clean (111) surface of copper, surface Cu atom (bonded to 9 Cu, and to N of the adsorbate; 0.2 Å above the adsorbate-free surface's top heavy atom) beside intact adsorbed imidazole, 1.14 nm⁻² coverage; r²SCAN ΔSCF on r²SCAN+rVV10 geometries (remark: its lab check passed, but had no case like this); core-level Cu 2p3/2 binding energy (from the Fermi level, calibrated to one measured line): 932.56 eV; core-level Cu 2p3/2 binding-energy shift (relative to the substrate's own line): -0.24 eV; initial-state part of the Cu 2p3/2 shift (relative to the substrate's own line): -0.11 eV; final-state (screening) part of the Cu 2p3/2 shift (relative to the substrate's own line): -0.13 eV